DFT results

Compound  Symmetry  Theory  m_e* [m0]
grossite (CaAl₄O₇)  -  r2SCAN  0.44
CsRbGeTeS2  C2/m  r²SCAN+rVV10  1.50
K3Na3CrBr8  C2/m  r²SCAN+U+rVV10  5.20
Br1 I2 Rh1  #12  r²SCAN+rVV10  1.00
Mn1 Rh5 S8  #216  r2SCAN  1.70
Ca1 O8 P2 Ti1  #15  r2SCAN  4.80
Ce5 Gd2 O13  #160  r2SCAN  12.00
C1 O2  #167  r²SCAN+rVV10  0.70
Ba1 Ge3 O9 Zr1  #188  r2SCAN  0.50
Mn1 O6 Pt2  #162  r2SCAN  1.10
Rb6ZnCoO5  Cm  r²SCAN+U  0.44
Cs2Li2BaBr6  C2/m  r²SCAN+rVV10  0.43
Na1 O4 Si1 Tl1  #62  r2SCAN  0.42
Ba1 F6 Ni1  #166  r²SCAN+U  3.60
C₁₃H₁₂F₃IN₂  #2  r²SCAN+rVV10  11.00
monoclinic Ni₃(AsO₄)₂  -  r²SCAN+U  0.40
Co1 O6 Ru1 Sr3  #15  r²SCAN+U  6.50
Dy2 Nd1 Rb3 S6  #12  r²SCAN+rVV10  0.55
Ge3 Se4 Sn1  #31  r²SCAN+rVV10  0.44
Cl7 Fe1 Te1  #1  r²SCAN+U+rVV10  34.00
ε-Ag₂V₄O₁₁  #12  r2SCAN  1.90
Br8 Cs1 Sn2 V1  #2  r²SCAN+U+rVV10  5.80
Ce1 Ho2 K3 S6  #12  r²SCAN+rVV10  0.74
LuSAt  Pmmn  r²SCAN+rVV10  0.99
F5 Na1 Pt1  #15  r2SCAN  1.60
Al1 B2 Mn2 O8 Y1  #7  r²SCAN+U  0.52
LiScNiGe  F-43m  r2SCAN  0.89
Ni15 O24 Ti4  #164  r²SCAN+U  4.10
Ag1 Ba3 Nb1 S6  #167  r²SCAN+rVV10  0.85
Bi3 I2 O4 Tl1  #38  r2SCAN  0.35
As1 In1 Na2 Te4  #10  r²SCAN+rVV10  0.28
O6 Pt2 Rb2 Zn1  #12  r2SCAN  1.70